First-principles data

Compound; Case; Theory; Remark; Formation energy at the electrode's Fermi level (against H2 molecules and O2 molecules) [eV]
H on O's site in a stack of monoclinic HfO2(001) between TaC(001) electrodes; at interface 1, 1.9 Å away from the last atomic plane of the electrode, bonded to 2×Hf and 1×Ta, 7.5×10¹³ cm⁻²; DFT (PBEsol); "one site in one model; includes another atom's leaving its site; includes a wider rearrangement of the stack; not checked against measurements"; 3.89